Simulation summary

Sc4BiSe3 (space group Cmmm) by r2SCAN => calculated density 5.906 g/cm3, average nearest-neighbor distance 2.743 Å
MgV2TaO6 (space group R3) by r2SCAN-L => maximum local spin moment 2.209 μB
Mg2Sc2Pt3 (space group R-3m) by PET-OMAD-S (machine-learned potential) => single-crystal elastic constant C44 40.46 GPa, νH 0.318, longitudinal acoustic velocity (polycrystalline average) 4.108 km s⁻¹, transverse acoustic velocity vT in polycrystalline form 2.120 km s⁻¹, Debye temperature derived from elastic moduli 268.4 K
CoCu3 (space group Cmmm), on the lattice of CoPt3 by LDA => N(E) within ~0.2 eV of EF 1.086 states/eV per atom, ⟨vF⟩ 2.414 10⁵ m/s, spin polarisation in the vicinity of the Fermi level -70.26 %, maximum local spin moment 1.629 μB, atomic orbital magnetic moment (most magnetic element) 0.166 μB
Au2HgSiSSe3 (space group Cm) by HSE06 (remark: doubtful: it relaxed to a cell whose proportions differ from the given one's by over 8%) => electron effective mass 0.44 m₀
C4H4O2 (space group P21), at 1 GPa by PBEsol+D3(BJ) => electron effective mass 1.77 m₀
BaCo2Si (space group P63/mmc), -3.6% biaxial strain in the (0001) plane by HSE12 => magnetization M 0.90 μB/atom
LaAuCuGa2 (space group P4/nmm) by LAK => N(E) within ~0.2 eV of EF 0.512 states/eV per atom
TaWGe2Si2 (space group C2/m), at 2.5 GPa by r2SCAN => cell volume per atom 14.6 Å³/atom
Zr4C2NO (space group R-3m) by SevenNet-l3i5 (machine-learned potential) => bulk modulus B0 213 GPa
HgMnCl6 (space group C2/m) by HSE06 => magnetization M 0.38 μB/atom
HfNiCuAl (space group P-3m1) by r2SCAN => cell volume per atom 14.6 Å³/atom